Calculated properties

| compound | space group | case | functional | remark | calculated Eg^dir [eV] | expt. |
|---|---|---|---|---|---|---|
| foordite SnNb2O6 | - | under biaxial strain of -4.5% in the (001) plane, other dimensions fixed | DFT-PBEsol | - | 1.494 | - |
| Al3PAs2 | Imm2 | -3% biaxial strain in the (001) plane | TASK | - | 2.460 | - |
| GaBNP | #156 | -4.5% equibiaxial strain in (10-10) | DFT-PBEsol | - | 0.328 | - |
| Ga5As2Sb3 | #160 | - | HISS | doubtful | 0.330 | - |
| galena (PbS) | Fm-3m | +3% shear strain between [110] and [001] | rVV10 | - | 0.422 | unstrained PbS (rocksalt, Fm-3m): smallest direct gap = 0.41 eV (300 K) |
| KNaSiF6 | #149 | - | r2SCAN+SOC | - | 7.948 | - |
| CuCN | R3m | on the lattice of AgCN | revM06 | - | 6.761 | - |
| TiRu2Si | Fm-3m | - | DFT-r2SCAN | doubtful: the gap is so narrow that the bands may be crossed or inverted | 0.696 | - |